| crystal | space group | system | functional | remark | result |
|---|---|---|---|---|---|
| Ba2SrMn5 | Ama2 | - | GGA-PBE | - | max. atomic spin moment ms 3.110 μB |
| TiMoSe2Te2 | P3m1 | - | LDA | doubtful: it includes the strain energy of another functional's geometry | enthalpy of formation -0.64 eV/atom |
| VF2 | P42/mnm | (001)-plane biaxial strain: -0.5% | TPSS | - | max. atomic spin moment ms 2.680 μB |
| ZnCr2O4 | Fd-3m | -1.2% biaxial strain in the (001) plane | r²SCANh | not the ground state; doubtful: it includes the strain energy of another functional's geometry | total energy per atom referenced to zero strain 3.477 meV per atom |
| BiSbSe2Te | - | sheet | optB86b-vdW | - | CBM depth below vacuum 4.88 eV |
| CdZn5S6 | R3m | - | GGA-PBEsol | - | hole effective mass (harmonic mean over directions) 0.546 mₑ |
| La4Y2O9 | R3 | (0001)-plane biaxial strain: +0.5% | GGA-PBEsol | - | lowest Γ-point phonon frequency excluding acoustic modes (imaginary reported as negative) 86.26 1/cm |
| Sc2InGaSe6 | P-3m1 | - | PET-MAD-S 1.6 (machine-learned potential) | - | average volume per atom 26.0 Å^3/atom |